DFT results

NaY(PO4)F in No. 12, hole carriers by HSE06 + SOC (remark: The holes are so heavy that they may hop rather than move in bands, which the calculation assumes) -> Seebeck coefficient at 600 K (doping 1e+18 per cm³) 869 μV/K, Seebeck coefficient at 600 K (doping 1e+19 per cm³) 670 μV/K, Seebeck coefficient at 600 K (doping 1e+20 per cm³) 472 μV/K, Seebeck coefficient at 600 K (doping 1e+21 per cm³) 274 μV/K